Simulation summary

Q: What does r²SCAN give for LiCuFe4O8 [C2/m]?
A: The net spin moment is 0.14 Bohr magnetons per atom.

Task: estimate the r²SCAN result for Ca2LiGe2 [P4/mbm].
Answer: net spin moment 0.00 Bohr magnetons per atom

Task: estimate the r2SCAN+rVV10 result for sodium tetrachlorozincate [I-4].
Answer: net spin moment 0.00 Bohr magnetons per atom

Task: estimate the r²SCAN result for Ru6Ta7B8 [P6/m].
Answer: net spin moment 0.00 Bohr magnetons per atom

Task: estimate the r²SCAN result for ordered CaIrAs0.5P0.5 [P21].
Answer: net spin moment 0.00 Bohr magnetons per atom

Task: estimate the r²SCAN result for Ga2HgGeP4 [I-4].
Answer: net spin moment 0.00 Bohr magnetons per atom

Q: What does PBE give for rhombohedral neodymium aluminum borate (remark: 4f moments left out)?
A: The net spin moment is 0.00 Bohr magnetons per atom.

Q: What does PBE give for AlKSe2 [I-42d]?
A: The net spin moment is 0.00 Bohr magnetons per atom.